Calculated properties

[GGA-PBEsol] monoclinic SnPbCd₆Se₆Te₂ (Pm, monoclinic): volume = 24.6 Å³/atom
[r²SCAN] trigonal Ti₃MoPd₂ (P3̄m1, trigonal), at 12 GPa: volume = 14.6 Å³/atom